Computed values

PET-MAD-S 1.6 (machine-learned potential) gives Li<sub>3</sub>AgHg<sub>2</sub>Si<sub>2</sub>Se<sub>8</sub> [P1] a shear modulus (Hill average) of 13.86 GPa, a Young's modulus (Hill average) of 37.03 GPa, a highest zone-centre vibration of the computed cell of 427.1 cm⁻¹, an energy of mixing from Li2HgSiSe4 and Ag2HgSiSe4 in the Pmn21 structure of 1.275 meV/atom, a Poisson's ratio (Hill average) of 0.336 and a longitudinal speed of sound in a polycrystal of 3.307 km/s. SevenNet-0 (machine-learned potential) gives Sc2PdZn6 [C2/m] (remark: doubtful: it relaxed to a cell whose proportions differ from the given one's by over 8%) a shear modulus (Hill average) of 9.80 GPa, a Young's modulus (Hill average) of 28.26 GPa, a Poisson's ratio (Hill average) of 0.442, a longitudinal speed of sound in a polycrystal of 3.846 km/s, a transverse speed of sound in a polycrystal of 1.238 km/s and an elastic Debye temperature of 163.2 K. SevenNet-l3i5+D3(BJ) (machine-learned potential) gives ordered Sc<sub>2</sub>Te<sub>0.5</sub>Se<sub>2.5</sub> [C2] a shear modulus (Hill average) of 22.37 GPa, a Young's modulus (Hill average) of 60.49 GPa, a highest zone-centre vibration of the computed cell of 281.8 cm⁻¹, an energy of mixing from Sc2Te3 and Sc2Se3 in the R-3c structure of 4.574 meV/atom, a Poisson's ratio (Hill average) of 0.352 and a longitudinal speed of sound in a polycrystal of 4.542 km/s. MACE-MPA-0 (machine-learned potential) predicts that MnCo<sub>2</sub>Sn [P4/mmm] has a shear modulus (Hill average) of 81.91 GPa, a Young's modulus (Hill average) of 213.2 GPa, an elastic constant C11 of 294.7 GPa, an elastic constant C12 of 81.27 GPa, an elastic constant C13 of 154.9 GPa and an elastic constant C33 of 243.7 GPa. SevenNet-l3i5 (machine-learned potential) predicts that Ru2CoNiAl4 [I4/mmm] has a shear modulus (Hill average) of 62.03 GPa, a Young's modulus (Hill average) of 167.8 GPa, an elastic constant C11 of 282.7 GPa, an elastic constant C12 of 157.3 GPa, an elastic constant C13 of 145.1 GPa and an elastic constant C33 of 254.4 GPa. DFT (PBEsol) predicts that BeNaAgSnSe4 [I-4] has a shear modulus (Hill average) of 13.79 GPa, a Young's modulus (Hill average) of 37.66 GPa, a highest zone-centre vibration of the computed cell of 507.9 cm⁻¹, an energy of mixing from BeAg2SnSe4 and BeNa2SnSe4 in the I-42m structure of 3.211 meV/atom and a Poisson's ratio (Hill average) of 0.365. PET-OMat-S+D3(BJ) (machine-learned potential) gives In3AlP2Sb2 [Amm2] a shear modulus (Hill average) of 25.59 GPa, a Young's modulus (Hill average) of 66.27 GPa, a Poisson's ratio (Hill average) of 0.295 and a Vickers hardness (empirical estimate) of 3.864 GPa. r2SCAN meta-GGA predicts that La<sub>2</sub>PdN<sub>2</sub> [I4/mmm] has a shear modulus (Hill average) of 53.48 GPa, a Young's modulus (Hill average) of 139.1 GPa, a Poisson's ratio (Hill average) of 0.301, a longitudinal speed of sound in a polycrystal of 4.948 km/s, a transverse speed of sound in a polycrystal of 2.642 km/s and an elastic Debye temperature of 336.1 K.